Simulation summary

Q: What does r2SCAN with HSE06's shift give for non-crystalline Ge₄₀Te₆₀ (remark: a learned potential made the glass)?
A: The refractive index at 1550 nm is 4.795.